Simulation summary

DFT-r2SCAN gives a Zn atom (neighbours O at 1.96, 1.96, 1.98 and 2.10 Å; H at 1.79 Å; nearest metal Zn at 2.96 Å; 1.79 Å from the defect) at interstitial H (charge 0; as H on metal; nearest metals Zn at 1.8 Å, Ga at 1.9 Å, Ga at 2.8 Å, Ga at 2.8 Å and Zn at 3.1 Å) in amorphous oxide with a metal composition of In:Ga:Zn = 1:3:2 (remark: a learned potential made the glass; the isotropic part lacks core polarization; this form is never the stable one in HSE06) an isotropic ⁶⁷Zn hyperfine coupling of -50.0 MHz, a principal ⁶⁷Zn hyperfine value (smallest in size) of -40.7 MHz, a principal ⁶⁷Zn hyperfine value (middle in size) of -44.1 MHz and a principal ⁶⁷Zn hyperfine value (largest in size) of -65.1 MHz.